Computed values

As2SSe2 [R-3m], sheet, 3 layers / r²SCAN+D3(BJ) / CBM depth below vacuum: 4.49 eV
MgCN$_2$ [No. 166], (11-20) face, film 6.5 angstroms in thickness / BLYP / CBM depth below vacuum: 1.73 eV
ScIrO$_4$ [No. 14], (001) face, film 7.0 angstroms in thickness / HISS / CBM depth below vacuum: 6.03 eV
orthorhombic antiperovskite Ba$_3$GeO, (001) face, film 3.7 angstroms in thickness / DFT (PBEsol) / CBM depth below vacuum: 2.17 eV
Tl$_2$SeI$_4$ [No. 139], (101) face, film 17.6 angstroms in thickness / DFT (r2SCAN) / CBM depth below vacuum: 4.05 eV
NiSiSe, film with its surfaces parallel to the (100) planes, approx. thickness 8 Å, S instead of the outermost Se / DFT (r2SCAN) / CBM depth below vacuum: 4.70 eV
RhAsS [No. 29], (010) face, film 5.8 angstroms in thickness / TASK / CBM depth below vacuum: 4.23 eV
Ga2BP3 [P3m1], (11-20) surface, 7.3 Å film / TM / CBM depth below vacuum: 4.42 eV
Y$_4$ScAs$_5$ [No. 87], (100) face, film 9.0 angstroms in thickness / DFT (r2SCAN) / CBM depth below vacuum: 3.93 eV
KScO$_2$ [No. 194], (11-20) face, film 8.0 angstroms in thickness / DFT-LDA / CBM depth below vacuum: 1.20 eV
RbCl$_2$F [No. 8], (010) face, film 6.9 angstroms in thickness / DFT-LDA / CBM depth below vacuum: 3.86 eV
C$_3$NH$_5$Br [No. 2], nanosheet, 2 layers thick / optPBE-vdW / CBM depth below vacuum: 3.22 eV
In$_3$Ga$_3$Se$_4$Te$_2$ [No. 8], nanosheet, 1 layer thick / r²SCAN+D4 (remark: doubtful) / CBM depth below vacuum: 4.00 eV
SrYSe2F [P4/nmm], (100) surface, 8.1 Å film / optB88-vdW / CBM depth below vacuum: 3.88 eV
Ga$_2$PAs [No. 166], (11-20) face, film 9.8 angstroms in thickness / hybrid DFT (HSE06) / CBM depth below vacuum: 3.99 eV
FeSbSe [No. 14], (100) face, film 11.3 angstroms in thickness / r²SCAN+rVV10 / CBM depth below vacuum: 4.72 eV